Calculated properties

transition-state theory on HSE06-D3(BJ)//r2SCAN+rVV10 predicts that the reaction O-TaCl4* + H2O → O-TaCl3(OH)* + HCl (co-reactant's ligand exchange; following O-H* + TaCl5 → O-TaCl4* + HCl; the grafted Ta is bonded to one O and two OH of the surface) on hydroxylated α-Al2O3(0001), with 15.3 bridging OH per nm² (1.37 nm² cell) (remark: r2SCAN+rVV10 missed its lab check on barriers; a higher saddle may lie on the way; a lower path may exist) has a log10 of the reaction rate per free site (s⁻¹) from the gas phase at 1 Torr and 100 °C of -3.0, a log10 of the reaction rate per free site (s⁻¹) from the gas phase at 1 Torr and 200 °C of -2.0, a log10 of the reaction rate per free site (s⁻¹) from the gas phase at 1 Torr and 300 °C of -1.3, a log10 of the reaction rate per free site (s⁻¹) from the gas phase at 1 Torr and 400 °C of -0.9, a base-10 logarithm of the forward reaction rate constant (s⁻¹) from the adsorbed complex at 100 °C of -1.5 and a base-10 logarithm of the forward reaction rate constant (s⁻¹) from the adsorbed complex at 200 °C of 1.4. PBEsol ΔSCF on r2SCAN+rVV10 geometries predicts that a Ru atom (in a molecule with no bond to the surface; bonded to 8 C) of intact adsorbed RuCpEt(CO)2 on α-cristobalite SiO2(101) with 4.9 Q³ silanols/nm² (coverage 0.61 per nm²) (remark: its lab check passed, but had no case like this; its calibration, in a metal, may not carry over; less sure for a transition metal in a compound) has a BE(Ru 3d5/2) relative to E_vac of the surface prior to adsorption (single-line experimental calibration) of 287.34 eV. RPBE//rev-vdW-DF2 predicts that HCOOH* → CHOH* + O* on Mo(321) precovered with 5.4 I/nm² (1.11 nm² cell) (remark: not checked against measurements; the layer rearranges into a higher form than its reference, and a lower one may exist) has a surface reaction energy ΔE, each adsorbate in its own cell of -0.82 eV. PBEsol ΔSCF on r2SCAN+rVV10 geometries gives an O atom (bonded to C, and to Hf of the surface) of intact adsorbed CoCp(CO)2 on F-terminated m-HfO2(-111) (18.3 F nm⁻²) (coverage 0.76 per nm²) (remark: its lab check passed, but had no case like this; the surface is metastable, as it has a lower form; a bond of the surface opens) a BE(O 1s) relative to E_vac of the surface prior to adsorption (single-line experimental calibration) of 539.61 eV and an O 1s BE shift from the substrate signal of 1.78 eV. BEEF-vdW on rescaled rev-vdW-DF2 geometries predicts that inward diffusion of P at the Al-terminated Al3Ti(110) surface (1.4 P atoms/nm², from its most stable site on the surface to that up to 2.15 Å deep) (remark: not checked against measurements; the saddle leads to a state with a displaced host atom) has an overall energy barrier without zero-point correction of 2.02 eV. r2SCAN+rVV10 gives an O atom (in C3H7AlO; bonded to C and Al) of the adsorbed product of the step O-H* + O-AlMe(OiPr)* → (O)2Al(OiPr)* + CH4 (earlier: AlMe2(OiPr) monomer binds at O-H and loses Me as CH4) on amorphous Ta2O5 surface at a coverage of 4.7 OH per nm² (coverage 0.79 per nm²) (remark: one small patch, and a learned potential made the glass; the surface is metastable, as it has a lower form; the product may have lower forms) a d_O-C of 1.41 Å, a d_O-Al of 1.68 Å and a height h above the top non-H atom of the adsorbate-free slab of 0.5 Å. r2SCAN+rVV10 predicts that a shorted capacitor of polar (Pca21) Hf0.5Zr0.5O2 (001) between Si-ended CoSi2(001) electrodes (8 cation planes thick, ordered alloy, fluorite-type CoSi2 strained to fit the film, abrupt single-domain model, polarization counted from cubic fluorite, with 1 O added for each outermost cation at its top interface, polarized away from the top interface, at the interface that the polarization points toward) (remark: not checked against measurements; the electrode is strained by up to 5.1%) has an areal number density of film Zr to electrode Si contacts of 15.1 per nm², a min. contact length (film Zr to electrode Si) of 2.82 Å and an average Zr–Si contact length (Zr in the film, Si in the electrode) of 2.93 Å. PBEsol on HSE06 geometries gives the Ga-Hf pair (Ga(Al)–Hf(Al)) in AlN (charge 0, spin 1/2, about C1 symmetry, nucleus: Al with 4 N at 1.87 to 1.89 Å, 3.27 Å from the atom with the most spin) (remark: the isotropic part lacks core polarization) a ²⁷Al isotropic hyperfine coupling constant of 42.4 MHz and a ²⁷Al dipolar hyperfine coupling b (A∥ = a_iso + 2b) of 1.31 MHz. harmonic transition-state theory on optB88-vdW//rev-vdW-DF2 gives the reaction HCOOH* → HCO* + OH* on Rh(211) precovered with 1.7 (MeCp) per nm² (1.78 nm² cell) (remark: the same calculation in rev-vdW-DF2 missed its lab check on clean surfaces' barriers; the layer has a lower arrangement that the search missed) a log10 of the forward rate coefficient in s⁻¹ at 200 °C of 7.8, a log10 of the forward rate coefficient in s⁻¹ at 300 °C of 8.8 and a log10 of the forward rate coefficient in s⁻¹ at 400 °C of 9.4. harmonic transition-state theory on rev-vdW-DF2 gives the reaction CoCp(CO)2* + O* → Co(CO)2* + cyclo[CH(O)CHCHCHCH]* on Co(0001) (remark: this method missed its lab check on barriers; the path may rise further; a lower path, on which other bonds change too, may exist; only an estimate, as no saddle converged) a log10 of the forward rate coefficient in s⁻¹ per surface site at 200 °C, for unit coverages of the reactants of -16.2, a log10 of the forward rate coefficient in s⁻¹ per surface site at 300 °C, for unit coverages of the reactants of -11.3, a log10 of the forward rate coefficient in s⁻¹ per surface site at 400 °C, for unit coverages of the reactants of -7.8 and a 300 °C reverse rate constant per site at unit coverages, log10(k/s⁻¹) of -2.7. harmonic transition-state theory on r2SCAN+rVV10//rev-vdW-DF2 predicts that the reaction Ni(dmap)2* → Ni(dmap)* + dmap* on Al/Ni-terminated NiAl(110) precovered with 7.3 CH3 per nm² (1.64 nm² cell, dmap: 1-dimethylamino-2-propoxide) (remark: the same calculation in rev-vdW-DF2 missed its lab check on clean surfaces' barriers; only an estimate, as no saddle converged; may be too fast, as any rise to the separated fragments isn't counted; DFT didn't follow the whole path) has a log10 of the forward rate coefficient in s⁻¹ at 200 °C of -5.6, a log10 of the forward rate coefficient in s⁻¹ at 300 °C of -2.4, a log10 of the forward rate coefficient in s⁻¹ at 400 °C of -0.2 and a decadic logarithm of the reactive sticking coefficient at 300 °C in the absence of blocking by the layer of -13.6. DD-RSH-CAM gives Mo in an interstitial position (Mo(i)) in cubic O3SrTi [Pm-3m] (remark: a lower state may be missing; this method missed its lab check on levels) a dFC (hole capture, initial charge state +4) of 1.05 eV, an average phonon energy for hole capture in charge state +4 of 77 meV, a Huang–Rhys factor S (lower bound, hole capture, q = +4) of 13.6, a classical nonradiative hole-trapping barrier (defect charge +4 before capture) of 0.29 eV and a peak emission energy Eem for hole capture at charge +4 (if radiative) of 1.11 eV. rev-vdW-DF2 predicts that an ordered monolayer of the thiol C11H25NS (R-SH → RS* + ½ H2, R = 11-aminoundecyl) on clean Ir(111) single-crystal surface (5.24 molecules per nm², 1 per cell) has a n(gauche) for the tail bonds of 0 per cell, an avg. no. of bonds to substrate of 3 per molecule and an avg. bond length, adsorbate S to substrate Ir of 2.55 Å. LAK on r2SCAN geometries predicts that an O atom (neighbours Zn at 1.92 Å (which has 3 O), In at 1.99 Å (5 O), In at 2.15 Å (6 O); 2.84 Å from the defect) at interstitial H (charge -1; as H on metal; nearest metals Zn at 1.7 Å, Zn at 1.7 Å, Ga at 2.6 Å, Ga at 3.1 Å and In at 3.3 Å) in non-crystalline In–Ga–Zn oxide with [In]:[Ga]:[Zn] = 1:4:1 (remark: such values missed their lab check; a learned potential made the glass; usually not the lowest form at this charge) has a ¹⁷O C_Q of 4.27 MHz and a ηQ of 0.81. LAK on r2SCAN geometries predicts that an O atom (bonded to 3 In and 1 Zn at 1.99 to 2.20 Å) in non-crystalline In–Ga–Zn oxide with [In]:[Ga]:[Zn] = 3:2:1 (defect-free, quenched sample 5) (remark: such values missed their lab check; a learned potential made the glass) has a ¹⁷O C_Q of -1.67 MHz. DFT-HSE06 gives the F-vacancy pair (F(O)–V(La)) in hexagonal La2O3 (charge -3, spin 1/2, on the O site with 4 La at a mean 2.39 Å, about Cs symmetry, nucleus: La with 6 O at 2.38 to 2.73 Å and 1 F at 2.48 Å, with the most spin, mean of 2 alike) a net spin within the atom's Voronoi cell of 0.080 electrons, a p contribution to the site's PAW-sphere spin magnetisation of 0.003 electrons, a Nd↑ − Nd↓ in the atom's PAW sphere of 0.034 electrons and a f component of the site's PAW-sphere spin magnetisation of 0.009 electrons. r2SCAN on PBEsol geometries predicts that randomly placed Si vacancies in CoSi2 [Fm-3m] (12.1 per 100 lattice sites, or 18% of the Si sites, begun with parallel moments) (remark: the lattice partly rebuilt itself on relaxing; a cell changed shape, which a film might not allow; not fully relaxed; this functional tends to overestimate metals' moments) has a Fermi-level DOS per atom of 0.32 states/(eV atom). r2SCAN molecular dynamics predicts that one impact of a neutral 75 eV Ar atom on initially clean buckled-dimer Si(100)-p(2×2) with 13.5 F atoms added per nm² (incident along the normal, aimed at a point 0.1 Å from the middle of the widest gap between the top atoms, on a line that passes 1.44 Å from F 0.5 Å below the top and 0.89 Å from Si 3.5 Å below the top, slab at 0 K) (remark: not checked against measurements; the slab is thin for this impact; one trajectory, not a mean) has a kinetic energy of the SiF2 ejected from the front of 0.61 eV, an exit angle of the SiF2 ejected from the front (from the normal) of 23 degrees and a rotational and vibrational kinetic energy of the SiF2 ejected from the front (as it comes clear) of 0.25 eV. binary-encounter-Bethe (BEB) theory on G0W0 levels//ωB97X-D3(BJ) gives gaseous Sn(OH)(Me-amd) (name: (N,N'-dimethylacetamidinato)(hydroxo)tin) (remark: not checked against measurements) an energy of the electron-impact ionisation cross-section maximum of 72 eV. HSE06 (relaxed in HSE06) gives interstitial O in amorphous In-Zn oxide (In:Zn = 1:1) (mean over sites) (remark: a learned potential made the glass; not checked against measurements; it may sooner change its charge at most sites; a lower hop is often missed) a lowest single-hop barrier (charge 0, the O-O bond passes to another pair of O) of 1.54 eV. DFT-r2SCAN predicts that Os incorporated on the Al sublattice (Os(Al)) in AlRh [Pm-3m] has a QTAIM atomic charge q(Os) of -0.18 e, a local magnetic moment on Os of 1.64 μ_B, a relaxation volume ΔV_rel of 5.4 Å^3, a d_min(Os-Rh) of 2.63 Å and a d_min(Os-Al) of 2.97 Å. transition-state theory on r2SCAN+rVV10 predicts that the reaction Mg-O + NH3 → Mg-NH2 + H-O of one molecule with one Mg-O bond in amorphous MgSiO3 network (at one 1.91 Å bond picked for a low transition state, with the attacked Mg bonded to 5 O, and the leaving O to 1 Si and 2 Mg at angles of 88° and 170° to the bond) (remark: not checked against measurements; a learned potential made the glass; other bonds change too; the search is unsure in glasses with a metal; the attacked bond doesn't fully break; no tunnelling or back reaction) has a reaction rate per bond at 400 °C in equilibrium with a gas reservoir at 1 bar (log10 of the value in s⁻¹) of 4.2 and a reaction rate per bond at 900 °C in equilibrium with a gas reservoir at 1 bar (log10 of the value in s⁻¹) of 5.0. PBEsol on HSE06 geometries predicts that the Cl-N pair (Cl(O)–N(O)) in monoclinic O2Zr [P2_1/c] (charge -1, spin 1/2, on the O site with 4 Zr at a mean 2.21 Å and the O site with 3 Zr at a mean 2.09 Å, about C1 symmetry, nucleus: Zr with 7 O at 2.06 to 2.30 Å, 5.56 Å from the atom with the most spin) (remark: not checked against measurements) has a CQ(⁹¹Zr) of -24.9 MHz. RPBE at r2SCAN's lattice predicts that the C-vacancy pair (C(O)–V(O)) in ordered Hf0.5Zr0.5O2 [Pc] (polar orthorhombic phase, Hf and Zr in alternate (001) planes, charge +3, at a 3-fold site of O, C1 symmetry) has a carbon–oxygen bond distance in the defect center of 1.411 Å. DFT-r2SCAN gives an O atom (bonded to 2 In, 1 Ga and 1 Zn; 3.82 Å from the defect) at interstitial H (charge -1; as a hydroxyl; nearest metals Zn at 2.6 Å, In at 2.8 Å, Ga at 2.8 Å, In at 2.8 Å and Zn at 2.9 Å) in non-crystalline In–Ga–Zn oxide with [In]:[Ga]:[Zn] = 3:1:2 (remark: not checked against measurements; a learned potential made the glass; it may ionize in a larger cell; metals trap two of the electrons, and in HSE06 such forms are almost never as stable as charge +1; without the cell's charged background, about 0.2 eV higher per unit of positive charge; with the core hole its sign may differ) an initial-state chemical shift of the O 1s binding energy from its mean in the defect-free film of 0.10 eV and an initial-state O 1s core-level binding energy shift relative to the same atom in the defect-free structure of -0.09 eV. rev-vdW-DF2 predicts that AlI adsorbed on Al/Cu-terminated θ-CuAl2 (101) slab (remark: this method missed its lab check) has an adsorbate binding energy (negative = attractive) of -2.01 eV and an E_form (ref. Al(s), HI(g), H2(g)) of -1.52 eV. HSE06 on r2SCAN geometries predicts that an In atom (neighbours O at 2.08, 2.12, 2.13, 2.17, 2.23 and 2.35 Å; nearest metal Ga at 2.90 Å; 2.51 Å from the defect) at interstitial H (charge +1; as a hydroxyl; nearest metals Ga at 2.4 Å, Ga at 2.5 Å, In at 2.5 Å, Ga at 2.7 Å and Ga at 3.3 Å) in amorphous InGaO_x (In/Ga = 1/5) (remark: such values missed their lab check, which had only other elements; a learned potential made the glass) has a C_Q (e²qQ/h) of ¹¹⁵In of 204 MHz and a ηQ of 0.31. r2SCAN+rVV10 predicts that the reaction 1/2 H2(g) → H(surface) on restructured bare (0001) surface of β-Si3N4 following adsorption of 2.7 hydrogen atoms per square nanometer (1.50 nm² cell) (remark: not checked against measurements; its edge-sharing tetrahedra may be unusually reactive) has an average reaction energy from zero to this coverage of -1.43 eV. DD-RSH-CAM + a hydrogenic model with r2SCAN's band mass predicts that Si incorporated on the Sb sublattice (Si(Sb)) in ordered Ga0.5Al0.5Sb [P-4m2] (an ordered alloy) (remark: spin-orbit coupling matters here, and is left out; this method missed its lab check) has a (0/-1) level relative to the valence band maximum of 0.02 eV and a (0/-1) level's depth below the conduction band minimum of 1.14 eV. DFT-r2SCAN gives Ir incorporated on the Ba sublattice (Ir(Ba)) in tetragonal BaO3Ti [P4mm] (remark: the perfect host is probably unstable at 0 K) a nearest-neighbour Ir–O distance, charge state -1 of 2.06 Å and an off-center displacement of Ir (charge state -1) of 1.67 Å. PBEsol + non-self-consistent spin-orbit coupling on rescaled r2SCAN geometries predicts that a free-standing 0.49 nm thick (0001) film of NTa2 [P-3m1] (3 atomic layers, both faces Ta-terminated and cut 1.26 Å above the next N layer, 300 K, current along [1-100]) (remark: not checked against measurements) has a ballistic conductance per unit width at E − EF = -0.2 eV of 5.35 G₀/nm, a ballistic conductance per unit width at E − EF = -0.1 eV of 5.27 G₀/nm, a ballistic conductance per unit width at E − EF = +0.1 eV of 5.97 G₀/nm and a ballistic conductance per unit width at E − EF = +0.2 eV of 6.32 G₀/nm. DFT-r2SCAN gives Mo incorporated on the Si sublattice (Mo(Si)) in 3C-CSi (net spin 1 μB at charge +1 and 2 μB at charge 0) (remark: such barriers missed their lab check, and real ones can be far lower) a ΔEb for electron capture, q = +1 (classical, from potential energy curves along the configuration coordinate) of 0.21 eV, a Marcus electron-capture barrier, q = +1 of 0.20 eV and an Eb (Marcus), hole capture, q = 0 of 0.34 eV.